Simulation summary

When PdRuSbTe$_{3}$ [Pm, No. 6] is calculated with r2SCAN+rVV10, the volume is 23.8 Å³/atom.